Calculated properties

Task: estimate the ωB97X-D3(BJ) result for the ligand redistribution GeH<sub>3</sub>CH<sub>3</sub>(g) + Al(CH<sub>3</sub>)<sub>3</sub>(g) → GeH<sub>2</sub>(CH<sub>3</sub>)<sub>2</sub>(g) + AlH(CH<sub>3</sub>)<sub>2</sub>(g).
Answer: reaction entropy at 298 K and 1 bar 6.7 J/(mol K) and zero-point contribution to the reaction enthalpy 1.1 kJ/mol

Q: What does PBE0-D3(BJ)//ωB97X-D3(BJ) give for the post-reaction complex for the gas-phase ligand metathesis MoBr<sub>4</sub> + AlI<sub>3</sub> → MoBr<sub>3</sub>I + AlBrI<sub>2</sub> (S = 1) (remark: not checked against measurements)?
A: The enthalpy at 298 K relative to the separated reactants is -86.9 kJ/mol.

Q: What does r2SCAN give for an O atom (bonded to 2 In and 1 Ga; 3.26 Å from the defect) at an O vacancy holding one H (charge +1; as H on metal; the missing O was bonded to 3 In; nearest metals In at 2.0 Å, In at 2.5 Å, In at 3.2 Å, In at 3.3 Å and Ga at 3.5 Å) in amorphous 3:2:1 indium-gallium-zinc oxide (remark: such values missed their lab check; a learned potential made the glass; the sign means little, as η is near 1)?
A: The quadrupole coupling C_Q of ¹⁷O is 5.11 MHz and the field-gradient asymmetry η is 0.94.

Q: What does HSE06 give for C on N's site next to Mg on Al's site in wurtzite AlN in P63mc (in its lowest form at each charge) (remark: the spin is unsure; not checked against measurements)?
A: The transition level above the valence band top at a hydrostatic volume change of -1.5% (0/-1) is 1.256 eV, the transition level above the valence band top at a hydrostatic volume change of +1.5% (0/-1) is 1.256 eV, the transition level above the valence band top at -2% biaxial strain in the (001) plane (0/-1) is 1.486 eV, the transition level above the valence band top at +2% biaxial strain in the (001) plane (0/-1) is 1.042 eV, the transition level above the valence band top at -1% strain under uniaxial stress along [100] in the most favourable orientation (0/-1) is 1.347 eV and the transition level above the valence band top at +1% strain under uniaxial stress along [100] in the most favourable orientation (0/-1) is 1.250 eV.

Task: estimate the CCSD(T)//ωB97X-D3(BJ) result for gaseous Pt(CO)2(CNMe) (name: dicarbonyl(methyl isocyanide)platinum) (remark: not checked against measurements).
Answer: vertical ionization energy 8.24 eV, adiabatic ionization energy 7.39 eV, vertical electron affinity 0.32 eV, adiabatic electron affinity 0.76 eV and anion vertical detachment energy 1.24 eV

Q: What does HSE06 on r2SCAN geometries give for fluorine on the nitrogen sublattice at a threading edge dislocation with b = 1/3⟨11-20⟩ in GaN in P6<sub>3</sub>mc, no. 186 (Burgers vector 1/3⟨11-20⟩, line along [0001], glide plane (1-100), core structure: 5/7 ring, one defect per 10.4 Å of line) (remark: the same calculation in r2SCAN missed its lab check in Si)?
A: The binding energy to the dislocation (positive if they attract, Fermi level 51% of the way up the gap, charge 0 at the core and +2 in the bulk) is 2.50 eV and the binding energy to the dislocation (positive if they attract, charge 0) is 4.58 eV.

Task: estimate the r2SCAN+rVV10 result for the etch step (*Si)(*SiH)2Si(OCH3) + H2O(g) → (*Si)(*SiH)Si(OCH3)(OH) + *SiH2 (H2O breaking the Si-Si chain bond) on Si(110), with one H on each top Si atom (1.25 nm² cell) (remark: not checked against measurements).
Answer: adsorption energy before reaction (negative if bound) -0.23 eV, reaction energy (from the separated reactants to the product) 0.27 eV and reaction energy (from the separated reactants to the product, at the best site found) 0.19 eV

Q: What does transition-state theory on rev-vdW-DF2//r2SCAN+rVV10 give for the reaction Ge-H* + GaMe3 → Ge-Me* + GaHMe2 (ligand's swap with surface hydrogen) on dimerized Ge(100)-(2×1), θ(H) = 1 ML, one H on every dimer atom (A = 1.28 nm² per surface cell) (remark: not checked against measurements)?
A: The log10 of the rate of crossing the barrier in s⁻¹ (from the gas at 1 Torr, per free site, 100 °C) is -10.2, the log10 of the rate of crossing the barrier in s⁻¹ (from the gas at 1 Torr, per free site, 200 °C) is -8.2, the log10 of the rate of crossing the barrier in s⁻¹ (from the gas at 1 Torr, per free site, 300 °C) is -6.9, the log10 of the rate of crossing the barrier in s⁻¹ (from the gas at 1 Torr, per free site, 400 °C) is -5.9, the log10 of the rate constant of crossing the barrier in s⁻¹ (from the adsorbed state, 100 °C) is -2.7 and the log10 of the rate constant of crossing the barrier in s⁻¹ (from the adsorbed state, 200 °C) is 0.4.

Q: What does r2SCAN+rVV10 give for a surface Rh atom (bonded to 9 Rh, and to Cl of the adsorbate; level with the adsorbate-free surface's top heavy atom; one of 6 alike) beside intact adsorbed WCl6 on bare Rh(111) (coverage 1.01 per nm²) (remark: at best metastable, as a reacted form is lower)?
A: The shortest bond length Rh-Rh is 2.62 Å, the longest bond length Rh-Rh is 2.74 Å and the bond length Rh-Cl (to the adsorbate) is 2.36 Å.

Q: What does harmonic transition-state theory on optB88-vdW//rev-vdW-DF2 give for the elementary step Al(C<sub>2</sub>H<sub>5</sub>)<sub>2</sub>(ads) + ZrCl<sub>4</sub>(ads) → Al(C<sub>2</sub>H<sub>5</sub>)<sub>2</sub>Cl(ads) + ZrCl<sub>3</sub>(ads) on Al-terminated D0_23 ZrAl<sub>3</sub>(110) (remark: the same calculation in rev-vdW-DF2 missed its lab check on barriers; a reactant or product has no intact minimum)?
A: The log10 of the backward rate constant in s⁻¹ (300 °C, per site at unit coverages) is 11.1.

Task: estimate the r2SCAN+rVV10//rev-vdW-DF2 result for Sc/Si-terminated ScSi(010) (axes c < a < b) with adsorbed cyclo[C(CH<sub>3</sub>)(SiI)CHCHCHCH] (remark: the same calculation in rev-vdW-DF2 missed its lab check; some starts fell apart, so it may be short-lived).
Answer: formation energy (against CH4(g), SiH4(g), HI(g) and H2(g)) 5.97 eV

Task: estimate the transition-state theory on ωB97M-V//r2SCAN+rVV10 result for the ligand transfer F* + HCOOH → HCOO* + HF, which hands HCOO to a top Hf atom (originally bonded to 6 F) on HfF4(100) (1.52 nm² cell) (remark: r2SCAN+rVV10 missed its lab check on barriers; the products lie above the transition state).
Answer: log10 of the rate constant of crossing the barrier in s⁻¹ (from the adsorbed state, 150 °C) -1.5, log10 of the rate constant of crossing the barrier in s⁻¹ (from the adsorbed state, 250 °C) 1.2 and log10 of the rate constant of crossing the barrier in s⁻¹ (from the adsorbed state, 350 °C) 3.0